DFT results

We ran PBEsol on Si: silicon with 1 Li and 1 H added, and 1 Si removed, in charge state −2, structure ff7afb and found that its energy relative to the starting structure is -0.60 eV.